Ge3Si3C2 (space group Pmm2), at 1.5 GPa
functional: GFN1-xTB (tight binding)
minimum optical phonon frequency ω_min at the Γ point (imaginary modes negative): 75.61 cm^-1

YCrF6 (space group R-3), ε_biax = -3% in the (0001) plane
functional: PBE0
mean atomic volume: 16.1 Å³/atom

In2Al2PSb2As (space group Pmm2)
functional: DFT-PBEsol
Voigt–Reuss–Hill shear modulus: 28.45 GPa
VRH-averaged elastic modulus E: 73.21 GPa
maximum phonon frequency at Γ (simulation cell): 368.8 cm^-1
ΔE_mix vs. Pmm2 In2Al2PAs3 and Pmm2 In2Al2PSb3: 23.73 meV/atom
ν_VRH: 0.286
estimated Vickers hardness (empirical correlation): 4.297 GPa

V4AuSiC2 (space group P-6m2)
functional: DFT-PBEsol
elastic constant C44: 105.9 GPa
ν_VRH: 0.295
polycrystalline P-wave velocity: 6.596 km/s
polycrystalline transverse sound velocity: 3.555 km/s
Debye temperature Θ_D from the average sound velocity: 521.8 K

VMoSe4 (space group P-6m2)
functional: BEEF-vdW
minimum optical phonon frequency ω_min at the Γ point (imaginary modes negative): 18.87 cm^-1

Ti4Ni3PtGe4 (space group P-43m)
functional: hybrid DFT (HSE06)
calculated bandgap energy: 0.53 eV

Li3MoO3F3 (space group R3), ε_biax = +2% in the (0001) plane
functional: r2SCAN+SOC
calculated E_g (direct): 4.546 eV

HgZn2STe2 (space group I-4m2)
functional: DFT-PBEsol
maximum phonon frequency at Γ (simulation cell): 250.9 cm^-1